Calculated properties

r²SCAN predicts that MnAm₂N₃ (Immm) has a net spin moment of 1.33 Bohr magnetons per atom.
r²SCAN gives BaSr5O6 (C2/m) a net spin moment of 0.00 Bohr magnetons per atom.
r²SCAN gives cubic Mg₂Sn a net spin moment of 0.00 Bohr magnetons per atom.
r²SCAN gives CuMg₇In₈F₄₀ (P1̄) (remark: the magnetic order is undecided) a net spin moment of 0.02 Bohr magnetons per atom.
r²SCAN gives CaMg₄Zn₂ (Cmmm) a net spin moment of 0.00 Bohr magnetons per atom.
r²SCAN+rVV10 predicts that LaGaSn (Cmcm) has a net spin moment of 0.00 Bohr magnetons per atom.
r²SCAN+rVV10 gives Rb₂Ba₆Sb₅HO (I4/mcm) a net spin moment of 0.00 Bohr magnetons per atom.
r²SCAN gives FeCoSb₄ (P2/m) a net spin moment of 0.02 Bohr magnetons per atom.
r²SCAN gives TmPd2In (Fm-3m) (remark: 4f moments left out) a net spin moment of 0.00 Bohr magnetons per atom.
r²SCAN gives Pr₂Hf₂O₇ (Fd3̄m) (remark: 4f moments left out) a net spin moment of 0.00 Bohr magnetons per atom.
r²SCAN+U gives Sr₇Cu₁₆FeO₂₄ (C2) a net spin moment of 0.08 Bohr magnetons per atom.
HSEsol predicts that Cd₈Si₈Sb₁₅N (C2) has a net spin moment of 0.00 Bohr magnetons per atom.
r²SCAN+D4 gives Nd₂BC (C2/m) (remark: 4f moments left out) a net spin moment of 0.00 Bohr magnetons per atom.
r²SCAN gives orthorhombic Gd₂TiO₅ (remark: the magnetic order is undecided) a net spin moment of 0.00 Bohr magnetons per atom.
B3LYP gives Cu2SiS3 (Cc) a net spin moment of 0.00 Bohr magnetons per atom.
r²SCAN gives DyPt2Si2 (P4/nmm) (remark: 4f moments left out) a net spin moment of 0.00 Bohr magnetons per atom.
HSE06+D3 gives Zn₂P₂S₆ (C2/m) a net spin moment of 0.00 Bohr magnetons per atom.
r²SCAN gives spinel CdCr₂O₄ (Fd3̄m) (remark: the magnetic order is undecided) a net spin moment of 0.00 Bohr magnetons per atom.
r²SCAN+rVV10 predicts that BaRh₂Bi₂ (P2₁/m) has a net spin moment of 0.00 Bohr magnetons per atom.
r²SCAN gives Na₅Ag₃S₄ (Pccm) a net spin moment of 0.00 Bohr magnetons per atom.
r²SCAN gives SrLaCl₅ (C2/c) a net spin moment of 0.00 Bohr magnetons per atom.
r²SCAN gives Pd₇Ga₃ (C2/m) a net spin moment of 0.00 Bohr magnetons per atom.
r²SCAN+rVV10 gives LaPd₂GeSb (P4/nmm) a net spin moment of 0.00 Bohr magnetons per atom.
r²SCAN gives Nb₃Tc (Fm3̄m) a net spin moment of 0.00 Bohr magnetons per atom.
r²SCAN gives La16FePd31B32C16 (I-42m) (remark: the magnetic order is undecided) a net spin moment of 0.02 Bohr magnetons per atom.
r²SCAN+U gives schafarzikite-type CoSb₂O₄ a net spin moment of 0.00 Bohr magnetons per atom.
r²SCAN+U predicts that Sr₁₆Cu₇FeO₂₈ (P1) (remark: the magnetic order is undecided) has a net spin moment of 0.06 Bohr magnetons per atom.
HSE06 gives AgNO₃ (R3̄c) a net spin moment of 0.00 Bohr magnetons per atom.
r²SCAN predicts that Li₃CoMn₂O₆ (C2) has a net spin moment of 0.00 Bohr magnetons per atom.
r²SCAN gives CeRuGa₂ (P2₁/m) a net spin moment of 0.00 Bohr magnetons per atom.
r²SCAN+rVV10 predicts that GdTa3O9 (C2/c) (remark: the magnetic order is undecided) has a net spin moment of 0.54 Bohr magnetons per atom.
r²SCAN+rVV10 predicts that InHf3N2 (P63/mmc) has a net spin moment of 0.00 Bohr magnetons per atom.